At the HSE06 ΔSCF on r2SCAN+rVV10 geometries level, an O atom (bonded to C, and to Si of the surface) of intact adsorbed CF3COOH on dried amorphous SiO2, with strained, exposed Si and 1.4 free OH per nm² (coverage 0.69 per nm²) (remark: its lab check passed, but had no case like this; one small patch, and a learned potential made the glass; the surface is metastable, as it has a lower form; at best metastable, as a reacted form is lower) shows a BE(O 1s) relative to E_vac of the surface prior to adsorption (single-line experimental calibration) of 540.51 eV and an O 1s BE shift from the substrate signal of 2.35 eV.

At the r2SCAN ΔSCF on r2SCAN+rVV10 geometries level, a surface O atom (bonded to Hf, and to O of the adsorbate; 0.7 Å above the adsorbate-free surface's top heavy atom) beside reacted O3 (split into O2 (on Hf) and O (on Hf and O)) on bare monoclinic HfO2(001) (coverage 0.95 per nm²) (remark: its lab check passed, but had no case like this; the surface is metastable, as it has a lower form; other products may be lower; less sure, as electrons probably drifted into a level that the hole pulls down) shows a BE(O 1s) relative to E_vac of the surface prior to adsorption (single-line experimental calibration) of 538.34 eV, an O 1s BE shift from the substrate signal of 2.30 eV and a core-hole screening contribution to the O 1s BE shift relative to the substrate signal of -0.59 eV.

According to PBEsol ΔSCF on r2SCAN+rVV10 geometries, a surface O atom (bonded to H and Al, and to Mo of the adsorbate; donating 2 H bonds to O; 0.7 Å above the adsorbate-free surface's top heavy atom) beside intact adsorbed MoOCl4 on surface-hydroxylated (0001) α-Al2O3 (areal density of bridging OH = 15.3 nm⁻²) (coverage 0.73 per nm²) (remark: its lab check passed, but had no case like this; a bond of the surface opens; less sure, as electrons probably drifted into a level that the hole pulls down) has a BE(O 1s) relative to E_vac of the surface prior to adsorption (single-line experimental calibration) of 535.92 eV and an O 1s BE shift from the substrate signal of 1.58 eV.